crystal  space group  case  theory  remark  result
the gas-phase dissociative electron attachment e⁻ + GeH(NH2)3 → Ge(NH2)3 + H⁻  -  -  PBE0-D3(BJ)//ωB97X-D3(BJ)  not checked against measurements  0 K thermochemical limit for the reaction 2.69 eV
gas-phase bond cleavage in SiF3O⁻ yielding SiOF2 + F⁻  -  -  ωB97M-V//ωB97X-D3(BJ)  not checked against measurements  E_diss at 0 K 5.26 eV
amorphous 1:3:6 indium-gallium-zinc oxide  -  O atom (bonded to 1 In and 3 Zn; 3.62 Å from the defect) at an O vacancy (charge 0; the missing O was bonded to 1 Ga and 3 Zn; nearest metals Zn at 1.5 Å, Zn at 1.6 Å, Zn at 1.9 Å, Ga at 2.6 Å and Zn at 3.1 Å)  HSE06 on r²SCAN geometries  such values missed their lab check; a learned potential made the glass; includes a lasting rearrangement of the glass  C_Q(¹⁷O) -2.10 MHz
amorphous 4:2:3 indium-gallium-zinc oxide  -  Ga atom (bonded to 4 O; 3.82 Å from the defect) at interstitial H (charge -1; as H on metal; nearest metals In at 1.9 Å, In at 1.9 Å, Ga at 2.8 Å, Ga at 2.9 Å and In at 3.2 Å)  r2SCAN meta-GGA  not checked against measurements; a learned potential made the glass; usually not the lowest form at this charge; without the cell's charged background, about 0.2 eV higher per unit of positive charge; with the core hole its sign may differ  Ga 1s binding energy shift in the initial-state approximation, relative to the Ga mean in the pristine film 0.09 eV; defect-induced initial-state shift in the Ga 1s binding energy of the same atom -0.03 eV
splitting of CH3NH2* into CH3* and NH2* on the silicon-terminated (021) face of ZrSi2 (c the shortest axis, b the longest)  -  -  RPBE//rev-vdW-DF2  not checked against measurements  ΔrE for separately adsorbed species -1.62 eV
a-Al2O3 with a surface OH coverage of 7.2 per nm²  -  trimethylaluminium adsorbed on a full inhibitor layer of (dimethylamino)trimethylsilane (bound by SiMe3(NMe2) + H* → SiC3H9* + C2H7N; 2.7 per nm²), less one molecule per cell,, cell footprint 1.11 nm²  transition-state theory on ωB97M-V//r²SCAN+rVV10  not checked against measurements; one patch of a glass that a learned potential made; the slab has a lower form; with estimated vibrations  Arrhenius E_des for intact molecular desorption at 250 °C 1.79 eV; base-10 logarithm of the rate constant for desorption of the intact molecule in s⁻¹ at 150 °C -2.3; base-10 logarithm of the rate constant for desorption of the intact molecule in s⁻¹ at 250 °C 1.7; base-10 logarithm of the rate constant for desorption of the intact molecule in s⁻¹ at 350 °C 4.5
a 5-layer stack of BN in Ab Ca Ab Bc Cb stacking  -  sites lettered from the bottom, anions in capitals  r²SCAN+rVV10  not checked against measurements  mean electrostatic potential at the atomic positions in layer 5 referenced to that in layer 4 (bottom layer counted first) -22.4 mV; Δne transferred upwards from layer 4 to layer 5 0.17 ×10¹² cm⁻²
rutile SnO2  P42/mnm  interstitial P  HSE06 hybrid DFT  a lower state may be missing; this method missed its lab check  highest stable charge state 5 e; lowest stable charge state 0.00 e
O interstitial near the amorphous SiO2/amorphous InGaZnO4 interface  -  2.9 Å into the amorphous InGaZnO4 from interface 2, bonded to 2 O + 1 Zn at charge +2, bonded to 1 In + 1 Si + 2 Zn at charge -2  HISS  one site in one model; includes a wider rearrangement of the stack; not converged with the cell's size; an unsure charge correction; its depth differs with its charge; the same calculation in HSE06 missed its lab check  defect level (0/-2) above EV of a-InGaZnO4 2.42 eV
bare Cu(111)  -  tetrakis(dimethylamido)hafnium adsorbed on a full inhibitor layer of acetylacetone (enol) (bound by Hacac → C5H7O2* + ½ H2; 2.7 per nm²), 1.48 nm² cell  optB88-vdW//r²SCAN+rVV10  not checked against measurements; includes a rearrangement of the surface; the inhibitors move aside, over an unknown barrier  adsorption energy of the intact molecule, negative when bound -1.60 eV
(100) surface of Si0.5Ge0.5 whose dimers each carry OH on silicon and H on germanium, on alternate sides of the row  -  etch step (*Ge)(*GeH)(*Si)Si(OH) + HBr(g) → (*Ge)(*GeH)SiBr(OH) + *SiH (HBr breaking the Si-Si back bond), central Si, starting bonds to O/Si/Ge/Ge = 1.66/2.36/2.40/2.47 Å, dissociation of the 2.36 Å bond, 1.22 nm² per cell  rev-vdW-DF2//r²SCAN+rVV10  not checked against measurements; one random arrangement of the alloy  adsorption energy of the pre-reaction complex (negative if exothermic) -0.45 eV
Pt(OH)⁻ + O dissociation channel of electron attachment to an isolated PtO(OH) molecule  -  -  CCSD(T)//ωB97X-D3(BJ)  not checked against measurements; some of this molecule's thresholds have a large triples correction; spin-contaminated  0 K thermochemical limit for the reaction 2.48 eV
low-density amorphous InGaZnO4 (5.24 g/cm³)  -  O atom (bonded to 2 Ga and 1 Zn; 3.38 Å from the defect) at interstitial H (charge -1; as H on metal; nearest metals In at 1.7 Å, Ga at 3.1 Å, Ga at 3.5 Å, Zn at 3.7 Å and Ga at 3.7 Å)  LAK on r²SCAN geometries  such values missed their lab check; a learned potential made the glass; usually not the lowest form at this charge  C_Q(¹⁷O) 4.24 MHz
amorphous 2:1:3 indium-gallium-zinc oxide  -  In atom (neighbours O at 2.08, 2.13, 2.13, 2.15 and 2.33 Å; nearest metal Zn at 2.99 Å; 5.32 Å from the defect) at an O vacancy (charge +1; the missing O was bonded to 2 In, 1 Ga and 1 Zn; nearest metals In at 1.9 Å, Zn at 2.2 Å, Ga at 2.3 Å, In at 2.8 Å and Zn at 3.7 Å)  LAK on r²SCAN geometries  not checked against measurements; a learned potential made the glass; the isotropic part lacks core polarization; this form is never the stable one in HSE06  isotropic hyperfine constant A_iso of ¹¹⁵In 40.9 MHz; ¹¹⁵In HFCC (smallest-magnitude principal component) 39.8 MHz; ¹¹⁵In HFCC (intermediate-magnitude principal component) 39.8 MHz; principal ¹¹⁵In hyperfine coupling constant of greatest magnitude 43.2 MHz
aqueous Ge-Si scission with HF as the etching species (Ge(GeH3)2(OH)-SiH3 cluster for SiGe)  -  extra explicit H2O: 3, etchant: 1 mol/L, pathway: direct, no adduct  ωB97M-V/C-PCM//B3LYP-D4  this method missed its lab check  relative Gibbs energy of the pre-reactive complex (25 °C, separated reactants as zero) 25.7 kJ/mol; ΔG‡ relative to separated reactants (Ge–F forming, Ge–Si breaking, 2 H transfers, 25 °C) 165.8 kJ/mol; relative Gibbs energy of the post-reaction complex (25 °C, separated reactants as zero) -0.5 kJ/mol
an isolated pair of neutral Y and Ru atoms  -  lowest electronic state found, relative to the separate atoms  scalar-relativistic PBE0  not checked against measurements  interaction energy at a separation of 1.3 Å 36.91 eV; interaction energy at a separation of 1.4 Å 20.00 eV; interaction energy at a separation of 1.5 Å 9.572 eV; interaction energy at a separation of 1.6 Å 3.296 eV; interaction energy at a separation of 1.8 Å -2.198 eV; interaction energy at a separation of 2 Å -3.432 eV